Calculated properties

Crystal, Space group, Case, Functional, "Interatomic distance d_P–Si from the defect P, averaged over 4 adjacent Si atoms [angstrom]"
4H-SiC, No. 186, "(Cl_C–P_C) defect complex, 4H polytype, -1 charge state, C1 symmetry", RPBE at r2SCAN's lattice, 2.126